First-principles data

Formula & System & Theory & Remark & Result \\
\hline
clean h-La$_{2}$O$_{3}$(0001) surface & Cl atom (bonded to Hf, and to La of the surface; one of 2 alike) of intact adsorbed HfCl4, adsorbate coverage of 0.83 per nm² & r2SCAN on r2SCAN+rVV10 geometries & - & atoms-in-molecules (AIM) charge on Cl in the ground state -0.67 e; spread of the Cl 2p3/2 initial-state shifts across like atoms (highest minus lowest) 0.21 eV \\
monoclinic HfO$_{2}$ & complex formed by a Nb-for-Hf substitution and a Sr-for-Hf substitution, charge 0, spin 1/2, about C1 symmetry, nucleus: Hf with 7 O at 1.97 to 2.41 Å, 2.09 Å from the atom with the most spin & PBEsol on HSE06 geometries & this charge is never the stable one & N↑ − N↓ in the atom's Voronoi cell -0.009 electrons \\
the gas-phase protolysis Si(CH3)4 + CH3OH → Si(CH3)3(OCH3) + CH4 & - & ωB97X-D3(BJ) & - & internuclear separation of the reacting Si–C bond in the first reactant 1.88 Å; Mayer bond order (MBO) of the reactive Si–C bond in the first reactant 1.12; Hirshfeld partial charge on the Si atom of the first reactant 0.39 e; second reactant's reacting H–O bond length 0.96 Å; H–O Mayer bond order in the second reactant (reacting bond) 0.98 \\
AlN (0001) face with adsorbed fluorine (F/top-layer Al atomic ratio = 0.75) & surface F atom (bonded to Al; 0.1 Å below the adsorbate-free surface's top heavy atom; one of 4 alike) beside intact adsorbed BCl3, adsorbate coverage of 1.00 per nm² & HSE06 ΔSCF on r2SCAN+rVV10 geometries & its lab check passed, but had no case like this; the slab has an unscreened polarization field; the slab's own field lowers the top's lines by roughly 0.55 eV against the substrate's; a bond of the surface opens & F 1s binding energy (referenced to the vacuum level of the adsorbate-free surface, calibrated to one measured line) 690.07 eV \\